With HSE06, we obtain for a defect pair of K at an interstitial site and Si-site Hf (K_i–Hf_Si) in α-quartz SiO2 (remark: the host may rearrange around Hf_Si–K_i(-1); shallow levels aren't counted) a most negative stable charge state of -1 e.

Calculations on an O interstitial (O_i) in trirutile ZnTa2O6 (in the growth environment that most promotes this defect) with r²SCAN with HSE06 band edges yield a defect formation energy at mid-gap of 2.88 eV.

With HSE06, we obtain for a Te monovacancy (V_Te) in Sc3GaTe6 (space group No. 36) (8b (0.16, 0.04, 0.3)) (remark: further charges may be stable) an E(+2/+1) - E_VBM of 0.94 eV, an E_CBM - E(+2/+1) of 0.11 eV, an E(+1/0) - E_VBM of 1.03 eV and an E_CBM - E(+1/0) of 0.03 eV.

Calculations on SiS2 (001) (space group No. 14) (outermost layer 2 S, subsurface S, from the bulk band edges) with r²SCAN+rVV10 yield an IP of 6.68 eV.

With r2SCAN, we obtain for orthorhombic LaGaO3 (001) (outermost layer 2 O, subsurface O) a surface formation energy of 1.38 J/m^2.

With r²SCAN with HSE06 band edges, we obtain for AgZnVO4 (space group No. 82) a p-type Fermi-level pinning energy relative to the valence band maximum of 1.60 eV and an n-type doping limit below the CBM of 1.39 eV.

Calculations on a Ca monovacancy (V_Ca) in CaNb2O4 (space group No. 57) (in the growth environment that most promotes this defect) with r²SCAN with HSE06 band edges (remark: further charges may be stable) yield a defect formation energy at mid-gap of -0.49 eV.

Calculations on an O monovacancy (V_O) in Ruddlesden-Popper Ba2SnO4 (4e (0, 0, 0.16)) with r²SCAN with HSE06 band edges (remark: further charges may be stable) yield an E(+2/+1) - E_VBM of 2.57 eV, an E_CBM - E(+2/+1) of 1.80 eV, an E(+1/0) - E_VBM of 2.79 eV and an E_CBM - E(+1/0) of 1.58 eV.

With r²SCAN+rVV10, we obtain for Mg2Sn2As3P (space group C2) a ΔE_hull of 2 meV atom⁻¹, an energy of cohesion of 3.31 eV per atom, a volumetric mass density of 4.21 g/cm^3 and a ΔEf with SOC of -0.400 eV per atom.

With r²SCAN+rVV10 with HSE06 band edges, we obtain for S-site N (N_S) in Rb3Pr3P4S16 (space group No. 2) (most favourable growth environment for this defect, position 2i, (x, y, z) = (0.45, 0.1, 0.38)) (remark: further charges may be stable) a formation energy in the +1 charge state with the Fermi level at the valence band maximum of 1.33 eV, a formation energy in the 0 charge state with the Fermi level at the valence band maximum of 2.29 eV and a formation energy in the -1 charge state with the Fermi level at the valence band maximum of 3.22 eV.

With HSE06, we obtain for Hf on the Sc site (Hf_Sc) in CuScHfS4 (space group No. 74) (remark: further charges may be stable) an E(+1/0) - E_VBM of 0.90 eV and an E_CBM - E(+1/0) of 0.00 eV.

With r²SCAN+rVV10 with HSE06 band edges, we obtain for Te on the Zn site (Te_Zn) in ordered Cd0.875Zn0.125Te (space group No. 216) an E(-1/-2) - E_VBM of 1.28 eV and an E_CBM - E(-1/-2) of 0.33 eV.

With r²SCAN with HSE06 band edges, we obtain for a Ti monovacancy (V_Ti) in Tm2Ti2O7 (space group No. 227) (in the growth environment that most promotes this defect) a defect formation energy at mid-gap of 3.20 eV.

With HSE06, we obtain for a defect pair of H at an interstitial site and Ga-site Si (H_i–Si_Ga) in CuAu-type In0.5Ga0.5As (ordered alloy) (remark: Si_Ga–H_i(+2) can rearrange into a lower defect) a metastable E(+2/+1) - E_VBM of 0.61 eV and a metastable E_CBM - E(+2/+1) of 0.02 eV.

With r2SCAN, we obtain for Ba2CuWO6 (101) (space group No. 139) (outermost layer half a layer of Cu, subsurface BaO2) a surface formation energy of 0.87 J/m^2.

Calculations on a Te monovacancy (V_Te) in AgAlTeSe (space group No. 24) with DD-RSH-CAM yield an E(+2/0) - E_VBM of 0.94 eV, an E_CBM - E(+2/0) of 1.57 eV, an E(0/-1) - E_VBM of 1.71 eV, an E_CBM - E(0/-1) of 0.80 eV, an E(-1/-2) - E_VBM of 1.84 eV and an E_CBM - E(-1/-2) of 0.67 eV.

Calculations on SrVHTeO6 (10-1) (space group No. 14) (outermost layer O, subsurface O (out of VO), Sr (out of SrO), O (out of SrO), Te, V (out of VO), HO and O) with r2SCAN yield a Δz of surface O (positive away from the slab center) of 0.03 Å.

Calculations on ErFe2Si2 (103) (space group No. 139) (outermost layer Fe, subsurface Si) with r2SCAN yield a direction-averaged surface stress (tensile positive) of 0.6 N/m.

With r²SCAN with HSE06 band edges, we obtain for Mg-site Mn (Mn_Mg) in MgMoO4·H2O (space group No. 2) a ZPL energy for electron capture by the +1 charge state of 3.08 eV, a structural relaxation energy after a defect of charge +1 captures an electron of 1.17 eV, a mean phonon energy Eph for capture of an electron by the +1 charge state of 78 meV, a lower bound to the Huang-Rhys S factor for electron capture at a centre in charge state +1 of 15.1, a classical barrier for nonradiative electron capture in the +1 charge state of 0.78 eV and a photoluminescence peak energy for radiative recombination of a conduction-band electron with the defect in charge state +1 of 1.91 eV.

With r²SCAN+U, we obtain for double perovskite Ba2NiWO6 (111) (outermost layer half a layer of Ni, subsurface BaO3) a Δz of surface Ni (positive away from the slab center) of -0.56 Å.

Calculations on C7H12Li2O11S (1-10) (space group No. 2) (outermost layer O, subsurface H, from the bulk band edges) with r²SCAN+rVV10 yield an IP of 5.98 eV.

Calculations on Cd-site In (In_Cd) in ordered Cd0.75Zn0.25Se (space group No. 215) with DD-RSH-CAM yield an E(+1/0) - E_VBM of 2.20 eV and an E_CBM - E(+1/0) of 0.02 eV.

Calculations on diffusion of interstitial Cu in HfO2 (polar orthorhombic, doubly positive, unpaired electrons: 1) with RPA+ on HSE06's orbitals (remark: this method missed its lab check) yield a migration barrier along [0 0 1] of 1.97 eV.

With r²SCAN+U, we obtain for a neutral O monovacancy (V_O) in Fe4O5 (space group No. 63) (Wyckoff position 8f (0, 0.08, 0.15), in the O-rich limit) a formation energy E_f of 3.46 eV.